Simulation summary

We ran LDA on ScAgCuGa (F-43m) and found that its computed band-gap energy is 0.00 eV.